Calculated properties

Formula; Symmetry; System; Method; Remark; Result
amorphous SiO2 with 4.1 Si-CH3 per nm²; -; etch step (*O)3Si(CH3) + HF(g) + H2O(g) → (*O)3SiF + CH4(g) + H2O(g) (HF replacing CH3, with H2O as the proton's relay), at a site where one Si atom starts bonded to O at 1.62, O at 1.64, O at 1.67, C at 1.85 Å, 1.45 nm² cell; transition-state theory on rev-vdW-DF2//r2SCAN+rVV10; "r2SCAN+rVV10 missed its lab check on barriers; a lower path may exist; may include the release of crowding strain; one patch of a glass that a learned potential made; one site of one small amorphous model"; "log10 of the kinetic constant in s⁻¹ for the adsorbed molecule passing over the barrier at 25 °C -25.2; log10 of the kinetic constant in s⁻¹ for the adsorbed molecule passing over the barrier at 250 °C -9.8; log10 of the kinetic constant in s⁻¹ for the adsorbed molecule passing over the barrier at 600 °C -1.6"
zinc-blende-type AlN alloyed with Ga at a cation fraction of 33.3%; -; stress-free, one quasi-random Al32Ga16N48 cell; r2SCAN+rVV10; not checked against measurements; total energy difference with respect to the wurtzite phase 30.2 meV per formula unit
F⁻-induced Nb–O bond scission in the Nb2O5 model cluster NbO(OH)2-ONbO(OH)2 in water; -; 3 further explicit waters, etchant at 1 mol/L, an alternative to the lowest path found, a path on which the metal first binds the new group; LC-ωPBE-D3(BJ)/SMD//B3LYP-D4; "this method missed its lab check; the metal has fewer neighbors than in many solids, so may react far more easily than its film; the metal may hold too few waters; ωB97M-V's barriers on metals are below measured ones; forms with a further bridge, which can be much lower, were left out"; activation free energy at 25 °C (largest rise from the reactants or any earlier minimum) 55.4 kJ/mol
gas-phase reaction Al(CH3CH(CH2)CH3)2(dmap) → Al(dmap) + CH3CH(CH3)CH2CH2CH(CH3)CH3; -; dmap: 1-dimethylamino-2-propoxide; r2SCAN+rVV10//PBE0-D3(BJ); not checked against measurements; heat of reaction, ΔH, at 298 K 158.0 kJ/mol
TaSn2; Fddd; r2SCAN structure, axes a < b < c; LAK; -; G/A (ballistic) across (111) 0.408 ×10¹⁵ S/m²
cubic diamond (C); -; vacancy–H complex (v(C)–H(i)), in its lowest form at each charge; DFT (r2SCAN); -; "minimum principal component of the elastic dipole tensor, charge state -1, Fermi level at the valence band maximum (positive for expansion) 3.3 eV; P_2 (principal elastic dipole components ordered P_1 ≤ P_2 ≤ P_3, positive = expansive), q = -1, E_F = E_VBM 3.3 eV; largest principal value of the elastic dipole tensor in charge state -1 with the Fermi level at the VBM (positive for lattice expansion) 11.4 eV"
O vacancy with added N near the interface of orthorhombic Hf0.5Zr0.5O2(100) on amorphous SiO2; -; 0.3 Å into the orthorhombic Hf0.5Zr0.5O2 from interface 1; hybrid DFT (HSE06); "one site in one model; shallow levels aren't counted; the passivant doesn't stay bonded at the defect; includes a wider rearrangement of the stack"; "favored charge state at E_F = E_V of orthorhombic Hf0.5Zr0.5O2 4 e; preferred charge state with E_F at the bottom of the conduction band of orthorhombic Hf0.5Zr0.5O2 -1 e"
amorphous oxide with a metal composition of In:Ga:Zn = 4:2:3; -; "O atom (bonded to 1 In and 3 Zn; 3.74 Å from the defect) at an O vacancy holding one H (charge -1; as H on metal; the missing O was bonded to 1 In, 1 Ga and 2 Zn; nearest metals Zn at 1.6 Å, In at 2.0 Å, In at 2.2 Å, Zn at 2.3 Å and Ga at 3.0 Å)"; DFT (r2SCAN); "such values missed their lab check; a learned potential made the glass; it may ionize in a larger cell; metals trap two of the electrons, and in HSE06 such forms are almost never as stable as charge +1"; "¹⁷O quadrupole coupling C_Q (eQV_zz/h) -3.32 MHz; quadrupolar asymmetry 0.57"
solid Cu; Fm-3m; etch reaction Cu(s) + 2 Htfac(g) → Cu(tfac)2(g) + H2(g) (tfac = trifluoroacetylacetonate); r2SCAN+rVV10; -; overall reaction energy per removed atom 0.96 eV
m-ZrO2; -; W at the Zr position (W(Zr)); r2SCAN with HSE06 band edges; "spin-orbit coupling matters here, and is left out; less sure for a partly filled d or f shell; the host's gap may be too narrow"; "(1+/2+) level relative to the valence band maximum 2.96 eV; (1+/2+) level's depth below the conduction band minimum 2.25 eV; (0/1+) level relative to the valence band maximum 3.46 eV; (0/1+) level's depth below the conduction band minimum 1.75 eV"
diamond cubic Si; Fd-3m; interstitial Mo, charge +1, spin 1/2, about C3v symmetry, nucleus: Si with 4 Si at 2.34 to 2.46 Å and 1 Mo at 2.44 Å, 2.44 Å from the atom with the most spin, mean of 3 alike; PBEsol on HSE06 geometries; "sensitive to the k-mesh; the isotropic part lacks core polarization"; "²⁹Si a_iso -0.37 MHz; anisotropic HF interaction constant b for ²⁹Si (defined by A∥ = a + 2b) -1.54 MHz"
amorphous InGaZnO4; -; "O atom (bonded to 1 In, 1 Ga and 1 Zn; 2.99 Å from the defect) at interstitial H (charge -1; as a hydroxyl; nearest metals Zn at 2.2 Å, Zn at 2.4 Å, In at 2.8 Å, Ga at 2.9 Å and Zn at 3.1 Å)"; LAK on r2SCAN geometries; "such values missed their lab check; a learned potential made the glass; metals trap two of the electrons, and in HSE06 such forms are almost never as stable as charge +1; includes a lasting rearrangement of the glass"; ¹⁷O quadrupole coupling C_Q (eQV_zz/h) 3.89 MHz